With DD-r²SCAN, we obtain for vanadium (V, which isn't a vacancy) on Si's site in Si2N2O in Cmc21 (in its lowest form at each charge) (remark: not checked against measurements) a transition level above valence band (0/-1) of 3.83 eV, a pressure coefficient of the transition level's height above the valence band (0/-1) of 36 meV/GPa and a pressure coefficient of the transition level's depth below the conduction band (0/-1) of 27 meV/GPa.